[ωB97X-D3(BJ)] gaseous HfHCl3⁺, doublet, cation of: trichlorohydridohafnium: widest angle at hafnium between Hf–Cl and Hf–H bonds = 108 °